DFT results

Formula; Symmetry; Case; Method; E_strained − E_unstrained [meV per atom]; Average in-plane stress (tensile positive) [GPa]
tetragonal NbMo2CrN2; P4mm; +2% isotropic strain within the (001) plane; SevenNet-0 (machine-learned potential); 7.726; 5.199